DFT results

compound & symmetry & method & remark & result \\
\hline
MoRh intermetallic & #123 & LDA & - & density of states within about 0.2 eV of the Fermi energy 0.499 states/eV per atom; mean Fermi velocity ⟨v$_{F}$⟩ 7.512 10⁵ m/s \\
Zn3SSeTe & Cm, monoclinic & PBEsol & doubtful & direction-averaged hole mass m$_{h}$ (harmonic mean) 0.236 m0 \\